Computed values

r²SCAN+rVV10 gives HfFe2Se4 (space group P-1) a formation energy from the elements of -0.86 eV atom⁻¹.
r2SCAN meta-GGA predicts that WHfBaO6 (space group P-1) has a formation energy from the elements of -3.13 eV atom⁻¹.